MnWTa2 (Pmma, orthorhombic) was studied in MACE-MPA-0 (machine-learned potential), where its ΔHf equals -0.17 eV atom⁻¹. Within r²SCAN, the (100) surface of Na2AgPO4 (I-42m) (12.1 Å film) is found to have a surface energy σ of 0.87 J m-2. The point defect Bi_Sb (site 3 of 4) in Ga2In5Sb7 (I-4m2, tetragonal) (1 in 14) was studied in r²SCAN, where its lattice parameter a equals 4.556 angstrom, its lattice parameter c equals 45.30 angstrom, its avg. dopant–NN distance (4 neighbors) equals 2.880 angstrom and its relative variation of the volume per atom equals 0.665 %. Within vdW-DF2, the point defect Sn_As in Pd2La2PAsO2 (P4mm, tetragonal) (1 in 4) is found to have a density of states N(E) averaged over approximately EF ± 0.4 eV of 0.380 states/eV per atom. Within GGA-PBEsol, the (101) surface of Ti5Se4 (I4/m, tetragonal) (6.5 Å film) is found to have a density of states N(E) averaged over approximately EF ± 0.2 eV of 1.086 states/eV per atom. The (10-10) surface of CoKCl3 (P63/mmc, hexagonal) (17.7 Å film) was studied in vdW-DF2 (remark: doubtful), where its vacuum work function equals 5.11 eV. Zr3S2Se4 (R3, rhombohedral) was studied in r²SCAN, where its hole effective mass mh* harmonically averaged over directions equals 0.638 m₀. Within r²SCAN, the (100) surface of LaNiAgSi2 (P4/nmm) (8.3 Å film) is found to have a density of states N(E) averaged over approximately EF ± 0.2 eV of 0.577 states/eV per atom. Within HSE, the (10-10) surface of AgSc6Te2 (P-62m, hexagonal) (13.5 Å film) is found to have a vacuum work function of 3.61 eV. Within GGA-PBEsol, Pb2HgBr4 (C2/m, monoclinic) is found to have a hole effective mass mh* harmonically averaged over directions of 0.319 m₀, a G_VRH of 4.67 GPa, a Hill-averaged Young's modulus of 12.14 GPa, a Poisson's ratio νH in the Hill approximation of 0.300 and a longitudinal sound speed in the polycrystalline material of 1.643 km s⁻¹. Mo substituting for Bi in Ba2BiTaO6 (R-3) (1 in 4) was studied in r2SCAN+D3(BJ)-ATM, where its total spin moment per cell equals 3 μ_B and its maximum local spin moment equals 1.945 μ_B. Within HSE, ordered Zn0.5Cd0.5Se (Pmn21, orthorhombic) is found to have a median optical transition energy of 6.263 eV and a ZnSe–CdSe mixing energy (P42/mnm endmembers as reference) of 20.53 meV per atom. Within TASK, In2Ir2Sr (P4/nmm, tetragonal) is found to have a calculated band gap Eg of 0.00 eV. A 2D form of Sb3AsS6 (P21/m, monoclinic) (1 layer) was studied in rVV10, where its IP equals 5.53 eV. The neutral point defect Vac_Al (site 2 of 2) in Al2Ga6AsSb7 (P3m1, trigonal) (48-atom cell, from the pure elements) was studied in GGA-PBEsol, where its E_f equals 1.95 eV. The neutral point defect Pt_Sn in SnPt7 (Fm-3m, cubic) (32-atom cell) was studied in HSE, where its density of states N(E) averaged over approximately EF ± 0.4 eV equals 0.905 states/eV per atom. Within r²SCAN, a (010)-oriented film of Ni3Pt3Co (about 7 Å thick (on the ordered crystal's own axes)) is found to have a density of states N(E) averaged over approximately EF ± 0.2 eV of 0.980 states/eV per atom, a spin polarization near the Fermi level of -64.84 % and a maximum local spin moment of 2.146 μ_B. Zn substituting for In in InFeB2O6 (R-3) (1 in 4) was studied in r²SCAN (remark: not the ground state), where its calculated largest energy gap near the Fermi level equals 1.356 eV and its calculated E_LUMO − E_HOMO equals 0.000 eV. The point defect Ga_Al in AlW2TiC2 (P63/mmc, hexagonal) (1 in 8) was studied in PET-OMat-S (machine-learned potential), where its energy of substitution equals 0.31 eV. The point defect Cd_Fe in AlFeLa2O6 (C2/m, monoclinic) (1 in 4) was studied in GGA-PBEsol (remark: not the ground state; doubtful: two programs disagree under PBEsol), where its total spin moment per cell equals 13.9 μ_B. RhYH6 (R-3m, rhombohedral) was studied in r²SCAN, where its calculated largest energy gap near the Fermi level equals 1.460 eV and its calculated E_LUMO − E_HOMO equals 1.460 eV. The (100) surface of Zn3Ca2 (Immm, orthorhombic) (8.8 Å film) was studied in HSE, where its density of states N(E) averaged over approximately EF ± 0.2 eV equals 0.505 states/eV per atom. ordered Rb0.8K0.2I (I4/mmm, tetragonal) was studied in LDA (remark: doubtful: it includes the strain energy of another functional's geometry), where its ΔHf equals -1.79 eV atom⁻¹. Within HSE12s, the (101) surface of ZnCu2CaBa2O6 (P4/mmm, tetragonal) (11.0 Å film) is found to have a calculated band gap Eg of 0.00 eV.